Computed values

DFT-PBEsol predicts that Fe13Mn3 (P4/mmm, tetragonal) (-0.75% biaxial strain in the (001) plane) has an a of 5.536 Å, a unit cell dimension c of 5.578 Å, a calculated density of 8.654 g/cc, an average nearest-neighbor distance ⟨d_NN⟩ of 2.400 Å, a shortest Fe nearest-neighbour distance of 2.397 Å and a distance from iron to the furthest atom in its first coordination sphere of 2.409 Å.

When BeTa2 (I4/mcm) is measured, a = 5.99, c = 4.85 Å (CuAl2 type). DFT-PBEsol predicts that BeTa2 (I4/mcm, tetragonal) has a calculated density of 14.19 g/cc, an average nearest-neighbor distance ⟨d_NN⟩ of 2.509 Å, an a of 5.991 Å, a unit cell dimension c of 4.837 Å and an average nearest-neighbor distance at the 10-coordinate Be site of 2.527 Å.

MACE-MPA-0+D3(BJ) (machine-learned potential) gives InGa2AlO6 (Cm) a ΔH_f of -2.22 eV/atom.

DFT-PBEsol predicts that NaPb3 (P4/mmm, tetragonal) has a density of states N(E) averaged over approximately E_F ± 0.4 eV of 0.419 states/eV per atom, an elastic tensor component C44 of 13.75 GPa, a max. Γ phonon freq. (computed cell) of 146.6 cm-1, a polycrystalline Poisson's ratio ν (Hill average) of 0.396, a longitudinal wave velocity of the polycrystalline aggregate of 2.306 km/s and a speed of sound (shear waves, polycrystal) of 0.959 km/s.